Au2GeSiS4 (Fmm2)
functional: SOGGA
hole effective mass (harmonic mean over directions): 0.485 m0

intermetallic ScAgCd2 (Fm-3m), (111) in-plane biaxial strain of +0.8%
functional: rSCAN
density of states within about 0.2 eV of the Fermi energy: 0.436 states/eV per atom
average band velocity magnitude at EF: 6.015 10⁵ m/s